formula	space group	method	remark	result
TlTaI2Cl6	P-1	r2SCAN+rVV10	without LO-TO splitting	highest Γ-point phonon frequency 379 cm^-1
CoIrO2	R-3m, No. 166	r2SCAN+U	-	mean atomic volume 9.9 Å³/atom